crystal; system; theory; remark; result
non-crystalline InGaZnO4; "O atom (of a hydroxyl; neighbours In at 2.21 Å (which has 6 O), In at 2.22 Å (6 O), Ga at 2.23 Å (5 O); H at 0.965 Å; 0.96 Å from the defect) at interstitial H (charge +1; as a hydroxyl; nearest metals Ga at 2.6 Å, In at 2.7 Å, In at 2.7 Å, Ga at 3.0 Å and Zn at 3.4 Å)"; r2SCAN ΔSCF; "a learned potential made the glass; includes a lasting rearrangement of the glass; without the cell's charged background, about 0.2 eV higher per unit of positive charge"; O 1s BE shift vs. mean O BE of the defect-free film 1.10 eV
amorphous indium-gallium oxide (2:1 In:Ga); "O atom (of a hydroxyl; neighbours In at 2.22 Å (which has 6 O), In at 2.24 Å (5 O), In at 2.41 Å (4 O); H at 0.989 Å; 0.99 Å from the defect) at interstitial H (charge -1; as a hydroxyl; nearest metals Ga at 2.4 Å, In at 2.5 Å, In at 2.6 Å, In at 2.6 Å and In at 2.9 Å)"; HSE06 ΔSCF on r2SCAN geometries; "a learned potential made the glass; it may ionize in a larger cell; metals trap two of the electrons, and in HSE06 such forms are almost never as stable as charge +1; without the cell's charged background, about 0.2 eV higher per unit of positive charge"; O 1s BE shift vs. mean O BE of the defect-free film 1.01 eV
amorphous indium-zinc oxide (1:5 In:Zn); "O atom (neighbours Zn at 1.92 Å (which has 4 O), Zn at 1.95 Å (3 O), Zn at 2.04 Å (4 O), Zn at 2.08 Å (4 O); 3.32 Å from the defect) at an O vacancy (charge 0; the missing O was bonded to 1 In and 3 Zn; nearest metals Zn at 1.7 Å, In at 1.8 Å, Zn at 2.1 Å, Zn at 2.2 Å and Zn at 3.2 Å)"; r2SCAN ΔSCF; "not checked against measurements; a learned potential made the glass; includes a lasting rearrangement of the glass"; O 1s BE shift vs. mean O BE of the defect-free film 0.54 eV
HfO2 on (001)-oriented Si; "O atom (bonded to 3 Hf at 2.02 to 2.08 Å; 2.7 Å from the defect's centre; 3.5 Å into the amorphous HfO2 from the interface) at an O vacancy (charge +2; 5.3 Å into the amorphous HfO2 from the interface) in a stack"; PBEsol ΔSCF on HSE06 geometries; "atoms' shifts narrowly missed their lab check; one small model of the interface; includes a wider rearrangement of the stack; atoms move off their sites; the defect has rebonded away from its first site; not converged with the cell's size"; "XPS binding-energy shift of O 1s from the same atom's defect-free value 0.73 eV; ΔE_B^initial(O 1s) vs. the same atom without the defect 0.73 eV"
low-cristobalite SiO2 (101) facet terminated by single silanols at 4.9/nm²; "O atom (bonded to C and Zr; accepting an H bond from O; one of 4 alike) of intact adsorbed Zr(OEt)4, adsorption density 0.61 nm⁻²"; PBEsol ΔSCF on r2SCAN+rVV10 geometries; not checked against measurements; core-level O 1s binding-energy shift (relative to O bonded to C and Zr in gaseous Zr(OEt)4) 0.00 eV
amorphous indium-zinc oxide (1:2 In:Zn); O atom (neighbours Zn at 1.97 Å (which has 4 O), Zn at 1.99 Å (4 O), Zn at 2.09 Å (4 O), In at 2.16 Å (5 O)), melt-quench model no. 4, without defects; r2SCAN ΔSCF; "not checked against measurements; a learned potential made the glass"; O 1s BE shift vs. mean O BE of the defect-free film 0.16 eV